Calculated properties

PET-OMat-S (machine-learned potential) gives RuCu4Ag4 (I4/mmm) (remark: without LO-TO splitting) a highest-frequency Γ mode without LO–TO splitting of 200 cm-1.
HSE06 gives K5AgO2Se (P4/mmm) (-1% [001] uniaxial strain) a mean strain normal to the load axis of 0.295 %.
r²SCAN predicts that Cu7Ge (Fm-3m) has an incompressibility of 152 GPa.
MACE-MPA-0 (machine-learned potential) gives Ca2In6Cd (P-3m1) (remark: without LO-TO splitting) a highest-frequency Γ mode without LO–TO splitting of 148 cm-1.
PBEsol predicts that PdNi7 (P-6m2) has a V/N of 11.0 A^3/atom.
PBEsol gives Nb3Cr2Mo4 (P-3m1) (on the lattice of Nb3W2Mo4) (remark: doubtful) a density of states within about 0.2 eV of the Fermi energy of 0.664 states/eV per atom.
PBEsol predicts that Cs2ScRuO6 (Fm-3m) has a V/N of 13.6 A^3/atom.
GW (G0W0@r2SCAN) predicts that BaBiSe2F (P4/nmm) has a theoretical band-gap energy of 1.13 eV.